Calculations on 6H-silicon carbide (space group #186) (relaxed from P63mc polymorph 1) with MACE-MPA-0 (machine-learned potential) yield an energy relative to the P3m1 structure of -0.63 meV/atom.